DFT results

compound	system	functional	remark	binding energy relative to interstitial F 5.1 Å into amorphous Al₂O₃, bound positive, Fermi level at the amorphous Al₂O₃ valence band edge [eV]	F dissociation energy to interstitial F 5.1 Å into a-Al₂O₃, EF at mid-gap of a-Al₂O₃ [eV]
oxygen vacancy with incorporated fluorine near the interface between amorphous Al₂O₃ and the amorphous SiO₂ beneath it	depth in a-Al₂O₃ = 1.2 Å, relative to interface 1	r2SCAN meta-GGA	one site in one model; a nearby site is lower; a lower state of another sort isn't counted; includes a wider rearrangement of the stack; a lower structure may be missing; not checked against measurements	1.47	1.78